Crystal; Symmetry; Method; Calculated band gap [eV]
trigonal silver zinc chromium fluoride AgZnCrF6; P-31c; DFT-HSE06; 4.64
monoclinic iridium vanadium sulfide IrV2S4; C2/m; DFT-HSE06; 0.52
orthorhombic potassium lithium cobalt oxide KLiCoO3; Cmcm; r2SCAN+U; 0.64
monoclinic calcium magnesium rhodium oxide Ca2MgRhO6; C2/m; DFT-r2SCAN; 0.31
orthorhombic lead platinum oxide PbPtO2; Imma; DFT-HSE06; 0.88
monoclinic strontium lanthanum yttrium sulfide SrLaY2S4; P2/m; DFT-r2SCAN; 0.00
rhombohedral rubidium sodium calcium bromide Rb3Na3CaBr8; R-3m; DFT-HSE06; 5.50
triclinic C24H26N2O2Si2; P-1; DFT-HSE06; 3.15
tetragonal V-W-Mo compound VW5Mo2; I4/mmm; DFT-r2SCAN; 0.00
triclinic potassium plumbite (K2PbO2); P-1; DFT-HSE06; 2.73
monoclinic Bi2AsSe; P2/c; r2SCAN+rVV10; 0.00
Li4PuO5; I4/m; DFT-HSE06; 2.81